tetragonal (P42/nmc) HfO2 doped with Y on 6.25% of the cation sites, with compensating vacancies on 1.56% and uncompensated vacancies on 1.56% of the O sites, fully relaxed, single Hf30Y2O62 SQS by HSE06 on r²SCAN+rVV10 geometries (remark: not checked against measurements; the tetragonal cell is distorted, and is tetragonal only on average) → theoretical energy gap (counting any defect levels) 2.3 eV
tetragonal (P42/nmc) phase of ZrO2 doped with Sc on 6.25% of cation sites, with 1.56% of the O sites vacant for charge compensation, epitaxially strained to the (111) plane of the polar phase at +2% biaxial strain, in its own lowest-energy orientation, single Zr30Sc2O63 SQS by HSE06 on r²SCAN+rVV10 geometries (remark: not checked against measurements; the tetragonal cell is distorted, and is tetragonal only on average) → theoretical energy gap (counting any defect levels) 5.4 eV
tetragonal (P42/nmc) phase of HfO2 doped with Ca on 6.25% of cation sites, with 3.12% of the O sites vacant for charge compensation, fully relaxed, single Hf30Ca2O62 SQS by DFT-LDA (remark: not checked against measurements; the tetragonal cell is distorted, and is tetragonal only on average) → theoretical energy gap (counting any defect levels) 4.2 eV
cubic zinc-blende Ga0.75Sc0.25N with 4.17% of the cations substituted by Gd, fully relaxed, single Ga34Sc12Gd2N48 SQS by DFT-LDA (remark: the same calculation in HSE06 missed its lab check; 4f levels left out) → theoretical energy gap (counting any defect levels) 2.4 eV
CaTiO3 with the perovskite structure, coherently strained (001) film, biaxial ε_∥ = +1%, P21 symmetry by DFT-LDA (remark: not checked against measurements; its symmetry isn't settled) → theoretical energy gap 2.4 eV
polar orthorhombic (Pca21) Hf0.5Zr0.5O2 with Sc on 6.25% of the cation sites and compensating vacancies on 1.56% of the O sites, (111)-oriented film at -1% biaxial strain, single Hf15Zr15Sc2O63 special quasirandom structure, lowest unconstrained polarization-switching path found for 32 formula units by HSE06 on r²SCAN+rVV10 geometries → theoretical energy gap (at the transition state) 5.4 eV
P21/c Hf0.5Zr0.5O2 with 6.25% of the cations replaced by Ca, charge-balanced by O vacancies at 3.12% site concentration, epitaxially strained to the (001) plane of the polar phase at 0% biaxial strain, in its own lowest-energy orientation, single Hf15Zr15Ca2O62 SQS by HSE06 on r²SCAN+rVV10 geometries (remark: not checked against measurements) → theoretical energy gap (counting any defect levels) 5.3 eV
cation-deficient wurtzite AlN with 2.08% of cation sites vacant to compensate Hf on 6.25% of cation sites, (0001) growth plane, 0% biaxial strain, disorder represented by a single quasi-random Al44Hf3N48 supercell by DFT (PBEsol) (remark: the same calculation in HSE06 missed its lab check) → theoretical energy gap (counting any defect levels) 2.5 eV
polar orthorhombic (Pca21) HfO2 with Ca on 3.12% of the cation sites and compensating vacancies on 1.56% of the O sites, (001) growth plane, 0% biaxial strain, disorder represented by a single quasi-random Hf31CaO63 supercell by r²SCAN+rVV10 (remark: not checked against measurements) → theoretical energy gap (counting any defect levels) 4.0 eV
tetragonal (P42/nmc) phase of Hf0.5Zr0.5O2 doped with Mg on 3.12% of cation sites, with 1.56% of the O sites vacant for charge compensation, epitaxially strained to the (001) plane of the polar phase at -2% biaxial strain, in its own lowest-energy orientation, single Zr16Hf15MgO63 SQS by HSE06 on r²SCAN+rVV10 geometries (remark: not checked against measurements) → theoretical energy gap (counting any defect levels) 5.7 eV
wurtzite-type GaN with boron substituted on 12.5% of the cation sites, cell relaxed to zero stress, single Ga42B6N48 SQS, lowest-energy polarization inversion path found with no imposed uniformity, 48 f.u. by HSE06 on r²SCAN+rVV10 geometries → theoretical energy gap (at the transition state) 3.5 eV
bilayer In2S3 in the α-In2Se3 structure with oppositely polarized layers (octahedral sides inward, AbBcA BaCcB stacking), site letters run upward through the stack, cations lowercase and anions uppercase by HSE06 on r²SCAN+rVV10 geometries (remark: not checked against measurements; a layer's own planes slip at some shifts, so it may keep its form only by symmetry) → theoretical energy gap 1.9 eV
polar Pca2₁ orthorhombic ZrO2, 0% biaxial strain relative to the polar phase's (001) plane, lowest-energy orientation for this phase by r²SCAN+rVV10 (remark: not checked against measurements) → theoretical energy gap 4.4 eV
(Sc, Ta) co-doped monoclinic ZrO2 (P21/c) with 12.5% Sc and 12.5% Ta on the cation sites, fully relaxed, single Zr24Sc4Ta4O64 SQS by HSE06 on r²SCAN+rVV10 geometries (remark: not checked against measurements) → theoretical energy gap (counting any defect levels) 4.9 eV
antipolar orthorhombic (Pbca) Hf0.5Zr0.5O2 with Al on 6.25% of the cation sites and compensating vacancies on 1.56% of the O sites, clamped to the polar phase's (111) plane at -1% biaxial strain, in its own lowest orientation, one quasi-random Hf15Zr15Al2O63 cell by HSE06 on r²SCAN+rVV10 geometries (remark: not checked against measurements) → theoretical energy gap (counting any defect levels) 5.2 eV
P21/c ZrO2 with 6.25% of the cations replaced by Ca, charge-balanced by O vacancies at 3.12% site concentration, epitaxially strained to the (111) plane of the polar phase at +2% biaxial strain, in its own lowest-energy orientation, single Zr30Ca2O62 SQS by DFT (PBEsol) (remark: not checked against measurements) → theoretical energy gap (counting any defect levels) 3.4 eV